formula; symmetry; system; method; remark; substitution energy [eV]
InGaSe3; P21/m; Cd substituting for In, 1 in 8; HSE06+D3(BJ); doubtful: it includes the strain energy of another functional's geometry; 1.14
As1 Cu1 Ga2 Se2; I-4m2; substitutional Br on the Se site, 1 in 10; r2SCAN; -; 1.14
Ge9 Si3 Sn4; P1; substitutional Ga on the Ge site (site 7 of 9), 1 in 18; r2SCAN; -; 0.00
Co4 Mg1 Zr1; F-43m; substitutional In on the Mg site, 1 in 4; SevenNet-0 (machine-learned potential); -; -0.01
O8 Si1 Sn6; I-4m2; substitutional Zn on the Sn site, 1 in 12; r2SCAN; -; 0.51
CoAu2CuSn4; P2/m; Cd substituting for Cu, 1 in 4; HSE06; -; 0.91
Al5 Au5 Sr2; Pmmm; substitutional Ag on the Au site (next to 6 Al), 1 in 10; HSE06; -; 0.69
K2NiF4-type Ca2SiO4; I4/mmm; V substituting for Ca, 1 in 10; optPBE-vdW; -; 4.47